Computed values

Calculations on a neutral Zn self-interstitial in tetragonal Ba2SrZn (P4/mmm) (32-atom cell, chemical potentials of the pure elements) with LDA (remark: doubtful: it includes the strain energy of another functional's geometry) yield a ΔEf of 0.1 eV.
Calculations on a neutral Zn antisite on the Hf site in tetragonal ZnHfN2 (I-42d) (32-atom cell, chemical potentials of the pure elements) with PBEsol (remark: doubtful) yield a ΔEf of 6.6 eV.
Calculations on a neutral O interstitial in SnPt3SSe7 (P3m1) (48-atom cell, from the pure elements) with LDA (remark: doubtful: it includes the strain energy of another functional's geometry) yield a ΔEf of -1.2 eV.
With LDA, we obtain for a neutral Cd vacancy (site 4 of 6) in Cd6S4SeTe (P3m1) (36-atom cell, from the pure elements) (remark: doubtful: it includes the strain energy of another functional's geometry) a ΔEf of 3.5 eV.
Calculations on a neutral In antisite on the Au site in tetragonal AuCu2In (I-4m2) (36-atom cell, chemical potentials of the pure elements) with r2SCAN yield a ΔEf of 0.8 eV.
Calculations on the neutral H interstitial in hexagonal Ta2NbWS8 (P-6m2) (36-atom cell, chemical potentials of the pure elements) with rVV10 yield a ΔEf of -0.5 eV.
Calculations on a neutral Si-on-Ge antisite in SnGe2Si5 (I-42m) (32-atom cell, from the pure elements) with LDA (remark: doubtful: it includes the strain energy of another functional's geometry) yield a ΔEf of 0.0 eV.
With vdW-DF-C09, we obtain for a neutral Zn vacancy defect in rhombohedral Cs2K2ZnSb2 (R-3m) (28-atom cell, chemical potentials of the pure elements) (remark: doubtful: it includes the strain energy of another functional's geometry) a ΔEf of 0.7 eV.
With PET-OMat-S (machine-learned potential), we obtain for a neutral La self-interstitial in rhombohedral La8Ir3Te4Se (R-3m) (32-atom cell, chemical potentials of the pure elements) a ΔEf of 2.6 eV.
Calculations on a neutral Rh vacancy (10-fold site) in La3Rh9B2Ge (P-3m1) (30-atom cell, from the pure elements) with PET-OMAD-S (machine-learned potential) yield a ΔEf of -0.1 eV.
Calculations on a neutral Sr vacancy in Sr2Au4AgSn3 (P-4m2) (30-atom cell, from the pure elements) with HSE06 (remark: doubtful: it includes the strain energy of another functional's geometry) yield a ΔEf of 3.3 eV.
With PBEsol, we obtain for a neutral Ti antisite on the Nb site in trigonal Ti5NbC3N3 (P3m1) (48-atom cell, chemical potentials of the pure elements) a ΔEf of -1.2 eV.
With r2SCAN, we obtain for a neutral H interstitial in La2Ni3AuAs4 (P-4m2) (30-atom cell, from the pure elements) a ΔEf of 0.3 eV.
With HSE06, we obtain for a neutral Au vacancy (site 1 of 5) in BaCaAu10 (Pmmm) (24-atom cell, from the pure elements) (remark: doubtful: it includes the strain energy of another functional's geometry) a ΔEf of 0.6 eV.
With r2SCAN+D4, we obtain for a neutral Ba antisite on the In site (4-fold site) in tetragonal BaAuIn3 (I4mm) (25-atom cell, chemical potentials of the pure elements) a ΔEf of 0.6 eV.
With r2SCAN, we obtain for a neutral Zr vacancy defect in tetragonal Sc2ZrGaN (P4/mmm) (30-atom cell, chemical potentials of the pure elements) a ΔEf of 1.5 eV.
With LDA, we obtain for a neutral Se self-interstitial in monoclinic ordered ZnS0.5Se0.5 (Cm) (24-atom cell, chemical potentials of the pure elements) (remark: doubtful: it includes the strain energy of another functional's geometry) a ΔEf of 2.4 eV.
Calculations on a neutral Fe antisite on the Ti site in trigonal Ti3FeAl3Si2 (P31m) (27-atom cell, chemical potentials of the pure elements) with MACE-MPA-0 (machine-learned potential) yield a ΔEf of 1.9 eV.
Calculations on a neutral O vacancy defect in cubic CaRh3O4 (Pm-3n) (32-atom cell, chemical potentials of the pure elements) with TM (remark: doubtful: it includes the strain energy of another functional's geometry) yield a ΔEf of 3.2 eV.
Calculations on a neutral B antisite on the S site (site 3 of 6) in triclinic Ag9BS6 (P1) (32-atom cell, chemical potentials of the pure elements) with LDA (remark: doubtful: it includes the strain energy of another functional's geometry) yield a ΔEf of 3.1 eV.
With PBEsol, we obtain for a neutral Cd vacancy (site 1 of 3) in Cd3ZnS2Te2 (Pm) (32-atom cell, from the pure elements) a ΔEf of 2.9 eV.
Calculations on a neutral As vacancy defect in orthorhombic ordered In0.5Ga0.5As0.5Sb0.5 (Pmn2_1) (32-atom cell, chemical potentials of the pure elements) with r2SCAN yield a ΔEf of 2.9 eV.
With HSE06, we obtain for a neutral Se vacancy defect (site 3 of 3) in monoclinic Cd4SnSe5 (C2/m) (30-atom cell, chemical potentials of the pure elements) (remark: doubtful: it includes the strain energy of another functional's geometry) a ΔEf of 2.7 eV.
Calculations on a neutral Sr vacancy defect (site 2 of 2) in trigonal Sr3ScTa2O9 (P-3m1) (30-atom cell, chemical potentials of the pure elements) with PET-OMat-S (machine-learned potential) yield a ΔEf of 1.6 eV.